Computed values

Within HSE06 on r2SCAN geometries, a hydroxyl's O at interstitial H (charge -1; with two electrons trapped on metals) in amorphous InGaZnO4 of low density (5.24 g/cm³) (remark: such values missed their lab check; a learned potential made the glass; some sites may ionize in a larger cell; some sites aren't minima in HSE06; most sites include a lasting rearrangement of the glass; most sites are probably less stable than at charge +1) is found to have a size of the quadrupole coupling C_Q of ¹⁷O (mean over the 3 sites where it's bonded to 3 In) of 5.51 MHz, a size of the quadrupole coupling C_Q of ¹⁷O (mean over the 6 sites where it's bonded to 1 In and 1 Ga) of 6.25 MHz, a size of the quadrupole coupling C_Q of ¹⁷O (mean over the 6 sites where it's bonded to 1 In and 1 Zn) of 6.59 MHz and a size of the quadrupole coupling C_Q of ¹⁷O (mean over the 3 sites where it's bonded to 1 In and 2 Zn) of 5.88 MHz.